Simulation summary

trigonal CaZn$_{5}$O$_{6}$ (P31m, trigonal) was studied in DD-RSH-CAM, where its calculated band gap equals 4.5 eV.